Computed values

Zr3OsB4 (Pmmm) was studied in r²SCAN, Reuss's bound at 300 K, where its bulk modulus in the Reuss approximation at T = 300 K from the r2SCAN meta-GGA equals 228.2 GPa.
Li2BaSiO4 (P6_3cm) was studied in r²SCAN, where its E_form equals -2.87 eV/atom.
Within r²SCAN+rVV10, LaBi2ScO6 (P2_1) is found to have an E_form of -2.54 eV/atom.
Within r²SCAN+rVV10, Sc2SnTe5 (C2/m) is found to have a volumetric mass density of 5.55 g/cc, a ΔE vs. competing phases of 49 meV atom⁻¹, a cohesion energy of 3.98 eV/atom and an electronic DOS g(E_F) of 0.18 per eV per atom.